| Crystal | Symmetry | System | Method | Remark | Result |
|---|---|---|---|---|---|
| lithium cuprate | No. 12 | magnesium on the lithium site, on 1 of 12 sublattice sites | r2SCAN meta-GGA | - | cell spin magnetic moment 5 μ_B; highest spin magnetic moment among all atomic sites 0.582 μ_B |
| BaCrO₇P₂ | No. 2 | neutral native barium interstitial, supercell of 44 atoms | AM05 | - | cell spin magnetic moment 18 μ_B; highest spin magnetic moment among all atomic sites 4.339 μ_B |
| SrY2Te4 | Cmcm | Bi substituting for Te (next to 4 Y), 1 in 16 | EV93 | - | cell spin magnetic moment 0.990 μ_B; highest spin magnetic moment among all atomic sites 0.314 μ_B |
| TiNbNi₂Si₄ (titanium niobium nickel silicide) | No. 99 | arsenic on the silicon site (site 2 of 3), on 1 of 16 sublattice sites | GGA-PBEsol | doubtful | cell spin magnetic moment 0.828 μ_B |
| tetragonal PbTiO3 | P4mm | V substituting for Ti, 25% V | r2SCAN+rVV10 | doubtful: it relaxed to a cell whose proportions differ from the given one's by over 8% | cell spin magnetic moment 1 μ_B; highest spin magnetic moment among all atomic sites 0.750 μ_B |
| antiperovskite InNTi₃ | - | yttrium on the titanium site, on 1 of 24 sublattice sites | GGA-PBEsol | doubtful: the moment doesn't fit the electron count, so bands are partly filled on this k-mesh | cell spin magnetic moment 1.243 μ_B; highest spin magnetic moment among all atomic sites 0.109 μ_B |
| Ga₂In₅PSb₆ | No. 8 | neutral gallium monovacancy (site 1 of 2), supercell of 42 atoms | HSE06 hybrid DFT | doubtful | cell spin magnetic moment 0.500 μ_B; highest spin magnetic moment among all atomic sites 0.035 μ_B |
| delafossite AgAlO2 | R-3m | Cu substituting for Al, 1 in 7 | OFR2 | - | cell spin magnetic moment 2 μ_B; highest spin magnetic moment among all atomic sites 0.859 μ_B |
| MnBiS2Br | C2/m | Cd substituting for Mn (next to 4 Br and 2 S), 1 in 6 | r2SCAN+rVV10 | not the ground state | cell spin magnetic moment 25 μ_B; highest spin magnetic moment among all atomic sites 4.530 μ_B |
| CsNaPtAs₂ (cesium sodium platinum arsenide) | No. 15 | neutral arsenic monovacancy, supercell of 30 atoms | SOGGA11 | doubtful: the moment doesn't fit the electron count, so bands are partly filled on this k-mesh | cell spin magnetic moment 0.525 μ_B; highest spin magnetic moment among all atomic sites 0.080 μ_B |
| VTaO₄ (vanadium tantalum oxide) | No. 12 | neutral vanadium monovacancy, supercell of 36 atoms | r2SCAN meta-GGA | - | cell spin magnetic moment 7 μ_B; highest spin magnetic moment among all atomic sites 1.498 μ_B |
| Sc2In3N5 | R3m | neutral In vacancy (site 1 of 3), 30-atom cell | r2SCAN+D3(BJ)-ATM | - | cell spin magnetic moment 3 μ_B; highest spin magnetic moment among all atomic sites 0.787 μ_B |
| kesterite-type CZTSe | - | iridium on the tin site, Ir doping level: 12.5% | HSE06 hybrid DFT | doubtful: the k-mesh, or the interpolation on it, may be too coarse | cell spin magnetic moment 1 μ_B; highest spin magnetic moment among all atomic sites 0.031 μ_B |
| Na₂CdSnCl₆ (sodium cadmium tin chloride) | No. 146 | selenium on the chlorine site (site 1 of 2), on 1 of 24 sublattice sites | r2SCAN meta-GGA | - | cell spin magnetic moment 1 μ_B; highest spin magnetic moment among all atomic sites 0.244 μ_B |
| K₂InBiCl₆ (potassium indium bismuth chloride) | No. 146 | neutral native potassium interstitial, supercell of 30 atoms | DFT-LDA | - | cell spin magnetic moment 1 μ_B; highest spin magnetic moment among all atomic sites 0.273 μ_B |
| Al₄BGa₃N₈ | No. 8 | neutral native boron interstitial, supercell of 48 atoms | GGA-PBEsol | - | cell spin magnetic moment 1 μ_B; highest spin magnetic moment among all atomic sites 0.178 μ_B |